DFT results

PBEsol on HSE06 geometries gives an Ir dopant on an Al site (Ir_Al) in AlN (charge +1, spin 1/2, about C1 symmetry, nucleus: Al with 4 N at 1.88 to 1.92 Å, 3.23 Å from the atom with the most spin) a ²⁷Al C_Q of -2.18 MHz and a net spin within the atom's Voronoi cell of 0.005 electrons. r²SCAN+rVV10 gives an Al atom (in C2H6Al; bonded to 2 C, and to 2 Si and 2 Ti of the surface) of reacted AlHMe2 (split into C2H6Al (on Si and Ti) and H (on Si and Ti)) on clean C54-TiSi2(001) (coverage 0.64 per nm²) (remark: the thin slab distorts; the surface is metastable, as it has a lower form; other products may be lower) a shortest Al–C bond length of 1.99 Å, a longest Al–C bond of 2.00 Å, a length of the shortest bond from aluminum to surface silicon of 2.44 Å, a d_max(Al–Si_surf) of 2.47 Å, a length of the shortest bond from aluminum to surface titanium of 2.95 Å and a d_max(Al–Ti_surf) of 2.97 Å. rev-vdW-DF2//r²SCAN+rVV10 gives bare m-ZrO2(001) + 5.6 HF(ads)/nm² in a rearranged geometry (1.07 nm² cell) (remark: a rebuilt layer, which a real surface needn't reach) an E_vac(modified) − E_vac(unmodified), each relative to the potential deep in the slab of -0.64 eV. HSE06-D3(BJ)//r²SCAN+rVV10 with a ωB97M-V cluster correction predicts that the reaction O-AlMe2* + H2 → O-AlHMe* + CH4 (co-reactant's ligand exchange; following O-H* + AlMe3 → O-AlMe2* + CH4; the grafted Al is bonded to one O and one OH of the surface) on α-cristobalite SiO2(101) at a hydroxyl coverage of 4.9 nm⁻² (one OH per silanol Si) (1.63 nm² cell) (remark: not checked against measurements) has a binding energy of the reactant to the surface (negative if bound) of -0.06 eV, a reaction energy with reactants and products at infinite separation of -0.22 eV and a net energy change for adsorption plus surface reaction, starting from separated reactants and excluding product desorption of 0.26 eV.